Simulation summary

## SrZnO2 (space group Pnma), neutral O vacancy
DFT-r2SCAN results
M<sub>tot</sub>(with vacancy) − M<sub>tot</sub>(pristine): 0.00 Bohr magnetons

## Zr11Ge5O32 (space group P-4), ion: O, by: vacancy, directions: 1
a learned potential (on structures that it relaxed and DFT didn't) results
MLIP migration energy for vacancy-mediated O diffusion along the most favorable pathway: 1.54 eV

## Ni<sub>2</sub>Al<sub>4</sub>Se (space group R-3m, #166)
DFT-r2SCAN results
remark: the magnetic order is undecided
max. atomic moment: 0.15 Bohr magnetons
J<sub>s</sub>: 0.00 T
magnitude of the spin polarization at the Fermi level: 0.00 %
energy advantage of parallel spin alignment over the best alternative arrangement: -4 meV per magnetic atom

## LaNi<sub>3</sub> (space group Pmma, #51)
r²SCAN+rVV10 results
remark: the magnetic order is undecided
net magnetic moment μ: 0.14 Bohr magnetons per atom

## Fe<sub>5</sub>Ni<sub>6</sub>Ga (space group P-3m1, #164)
DFT-r2SCAN results
ρ: 8.54 g cm⁻³
E<sub>compound</sub> − E<sub>competing</sub> phases: 62 meV/atom
cohesive energy of the solid: 4.60 eV atom⁻¹
electronic DOS g(E<sub>F</sub>): 0.61 per eV per atom

## ordered WSe<sub>0.5</sub>S<sub>1.5</sub> (space group Cmce, #64)
r²SCAN+rVV10 results
ρ: 8.00 g cm⁻³
E<sub>compound</sub> − E<sub>competing</sub> phases: 0 meV/atom
cohesive energy of the solid: 5.61 eV atom⁻¹

## C54 RuAl<sub>2</sub>
DFT-r2SCAN results
net magnetic moment μ: 0.00 Bohr magnetons per atom

## Sc<sub>5</sub>GeTa<sub>18</sub>S<sub>36</sub> (space group P312, #149)
r²SCAN+rVV10 results
E<sub>form</sub>: -1.49 eV atom⁻¹